Calculated properties

| Formula | Space group | System | Functional | Remark | Result |
|---|---|---|---|---|---|
| ZnAl2SnO6 | #146 | R3 site ordering, fraction of unlike pairs = 77% | HSE06 | - | volume 9.8 Å³/atom |
| RbAgRuCl6 | #149 | - | HLE17 | doubtful: the cells may be in different spin or electronic states, so their differences needn't come from the stated change | largest spin moment on one atom 1.486 μB |
| TeSe3O | #1 | +3% isotropic strain within the (001) plane | HSE06 | - | theoretical smallest direct gap 1.962 eV |
| Y4PdCu2Zn | R-3m | - | MACE-MPA-0 (machine-learned potential) | - | lowest optical phonon at the zone centre (negative if imaginary) 54.04 cm⁻¹ |
| half-Heusler YNiSb | - | -1.6% isotropic strain within the (001) plane | LDA | doubtful: the gap is so narrow that the bands may be inverted | mean electron mass 0.75 m_e |
| Ge2Sn3ZnO6 | #99 | 0.5 GPa | EV93 | - | theoretical band gap 0.78 eV |
| Pt4Ag3Sn | #139 | -2.4% isotropic strain within the (110) plane | PBEsol | - | volume 15.8 Å³/atom |
| NpAl2 | #227 | - | PBEsol | - | energy of formation 0.02 eV/atom |
| HfCu2Zn | #123 | constrained to the TiCu2Zn lattice | PBEsol | - | elastic constant C13 179.7 GPa; elastic constant C33 221.8 GPa; elastic constant C44 120.1 GPa; Poisson's ratio (Hill average) 0.361; longitudinal speed of sound in a polycrystal 4.768 km/s; transverse speed of sound in a polycrystal 2.221 km/s |
| Ti2RuNiBi2 | #122 | - | PBEsol | - | energy of formation -0.31 eV/atom |
| Mg3Pd4In2 | #164 | - | LAK | - | density of states within about 0.2 eV of the Fermi level 0.336 states/eV per atom |
| Ge2SeTe | - | 2D sheet | sX-LDA | - | theoretical smallest direct gap 0.939 eV |
| Ba2OsAs2 | I4/mmm | - | PBEsol | - | volume 30.4 Å³/atom |
| RuNi2Si2 | I4/mmm | - | rMGGAC | - | density of states within about 0.2 eV of the Fermi level 0.433 states/eV per atom |
| Mn2FeInN | #123 | - | SCAN | doubtful: it relaxed to a cell whose proportions differ from the given one's by over 8% | energy of formation -0.22 eV/atom |
| PbZn7O8 | P3m1 | - | r2SCAN | - | energy of formation -1.54 eV/atom |
| Bi4Sb2S9 | #8 | - | rev-vdW-DF2 | - | mean electron mass 0.20 m_e |
| Mg3CdAg2 | #123 | - | SevenNet-0 (machine-learned potential) | doubtful: it relaxed to a cell whose proportions differ from the given one's by over 8% | shear modulus (Hill average) 9.60 GPa; Young's modulus (Hill average) 27.10 GPa; elastic constant C11 55.20 GPa; elastic constant C12 51.53 GPa; elastic constant C13 48.92 GPa; elastic constant C33 54.89 GPa |
| Cd4Se3Te | #8 | +2.4% isotropic strain within the (100) plane | PBEsol | - | hole mass (harmonic mean over directions) 0.131 m_e; energy relative to the unstrained cell 7.636 meV/atom; mean in-plane stress, positive in tension 1.806 GPa |
| Li2PbGeS3Se | #8 | - | HSE06 | - | volume 21.7 Å³/atom |
| Rb2Sc2Bi2Se | #139 | - | PET-OMat-S (machine-learned potential) | - | lowest optical phonon at the zone centre (negative if imaginary) 44.32 cm⁻¹ |
| VNi | #221 | - | r2SCAN | - | net moment 1.21 μB/atom |
| HoSCl | #59 | [001] axis strained by +1.5%, remaining dimensions unchanged | rev-vdW-DF2 | - | largest spin moment on one atom 3.757 μB; uniaxial stress, positive in tension 0.346 GPa |
| Sc2Co3Al | #194 | constrained to the Sc2Co3In lattice | LDA | - | density of states within about 0.4 eV of the Fermi level 1.273 states/eV per atom; spin polarisation near the Fermi level -40.86 %; largest spin moment on one atom 0.931 μB |